Formula & Symmetry & Case & Method & Calculated VBM–CBM gap [eV] \\
\hline
ordered Sc0.25Ga0.25Al0.5N & P-42m & - & LDA & 3.02 \\
Al6 Cu1 Ni4 Pt1 & Pm & uniaxially strained by +0.5% along [010] & AM05 & 0.00 \\
pyrite-type CdSe2 & Pa-3 & +2% biaxial strain in the (001) plane & HSE06@PBE & 1.40 \\
C1 N1 Nb1 Ti1 & P4/mmm & - & PBE & 0.00 \\
F2 I1 Na1 O2 & Cmcm & +2.4% biaxial strain parallel to (010), zero out-of-plane strain & HSE06@PBE & 5.87 \\
Zn4Te3S & P-43m & -0.8% biaxial strain in the (001) plane & rSCAN & 1.51 \\
Co2 Ge4 Ni1 Pd1 & Pm & ε_biax = -0.75% in the (001) plane & PBEsol & 0.00 \\
ordered In0.25Ga0.75Se0.75S0.25 & P3m1 & +1.6% biaxial strain parallel to (0001), zero out-of-plane strain & HSE06@PBE & 1.09 \\
Al2 In1 P3 & Pmm2 & ε_biax = -2.4% in the (010) plane & HSE06@PBE & 1.91 \\
ZrCuHg2 & F-43m & +3% biaxial strain in the (001) plane & r2SCAN & 0.00 \\
ordered ZrS0.5Te1.5 & P-3m1 & same cell size and shape as Mo2STe3 & r2SCAN & 0.00 \\
Al1 N3 Sc1 Y1 & P3m1 & uniaxially strained by +1.2% along [1-100] & PBE & 0.28 \\